[PET-MAD-S 1.6 (machine-learned potential)] trigonal tungsten molybdenum aluminum nitride WMoAl2N4 in P3m1: mean atomic volume = 11.2 A^3/atom
[r2SCAN+rVV10] cubic lutetium ruthenium oxide Lu2Ru2O7 in Fd-3m, lead substitutional on ruthenium (Pb_Ru), site fraction 1/8: near-Fermi-level density of states (DOS, window half-width ≈ 0.4 eV) = 0.185 states/eV per atom, electron spin polarization in an energy window around EF = -97.22 %, net spin magnetisation per cell = 14 μB, maximum local spin moment = 1.357 μB
[SevenNet-l3i5 (machine-learned potential)] cubic CaMgYZn intermetallic in F-43m, (110) facet, slab thickness = 7.8 Å: γ_surf = 0.48 J/m²
[PET-MAD-S 1.6+D3(BJ) (machine-learned potential)] 12H-CdI2 in P-3m1, 2D sheet, 2-layer slab: energy of cleavage = 0.23 J/m²
[r2SCAN meta-GGA] W2IrCo in P4/mmm, neutral Ir vacancy, 32-atom cell: near-Fermi-level density of states (DOS, window half-width ≈ 0.4 eV) = 0.676 states/eV per atom
[DFT (PBEsol)] TiRuRhZn in P4mm, neutral Zn-on-Ru antisite, 32-atom cell, from the pure elements: E_f = -0.05 eV
[DFT-LDA] monoclinic Bi3SeS3 in P2_1/m, chlorine substitutional on selenium (Cl_Se), site fraction 1/4 (remark: doubtful): near-Fermi-level density of states (DOS, window half-width ≈ 0.4 eV) = 0.257 states/eV per atom
[r2SCAN meta-GGA] monoclinic sodium cobalt nickel oxide NaCoNi2O6 in C2/m, (010) facet, slab thickness = 12.5 Å: ionisation energy = 6.00 eV
[HSE06 hybrid DFT] orthorhombic bismuth niobium oxide BiNbO4 in Cmc2_1, (110) facet, slab thickness = 7.6 Å (remark: doubtful): conduction band minimum below the vacuum level = 3.79 eV
[MACE-MPA-0 (machine-learned potential)] hexagonal Rh3Sn intermetallic in P6_3/mmc, (10-10) facet, slab thickness = 14.5 Å: γ_surf = 1.46 J/m²
[PET-OMAD-S (machine-learned potential)] orthorhombic Sr2In3 intermetallic in Fdd2: shear modulus (VRH average) = 19.09 GPa, isotropic Young's modulus in the Voigt–Reuss–Hill (VRH) scheme = 48.19 GPa, Poisson's ratio (Voigt–Reuss–Hill average) = 0.262, isotropic aggregate VP = 3.251 km/s, polycrystalline shear wave velocity = 1.846 km/s, elastic-constant Debye temperature TD = 194.9 K
[SCAN+rVV10] tetragonal Ti2CO in I4_1/amd, (110) facet, slab thickness = 7.5 Å: E_vac − EF = 3.18 eV
[DFT (PBEsol)] Ti3ZnAl in C2/c, Hg substituting for Al, 1 in 6: ΔE_sub = 0.43 eV
[DFT (PBEsol)] rhombohedral Co4Se3S5 in R3: mean atomic volume = 14.0 A^3/atom
[r2SCAN+SOC] tetragonal calcium lanthanum aluminum nitride Ca2LaAlN in P4/mmm, neutral vacant aluminum site (Va_Al), 30-atom supercell: near-Fermi-level density of states (DOS, window half-width ≈ 0.4 eV) = 0.593 states/eV per atom
[r2SCAN meta-GGA] tetragonal NiAgAl2 intermetallic in P4/mmm, neutral nickel antisite on the silver site (Ni_Ag), 32-atom supercell: mean outward NN displacement Δr around the defect = -0.067 angstrom, largest displacement of a host atom = 0.080 angstrom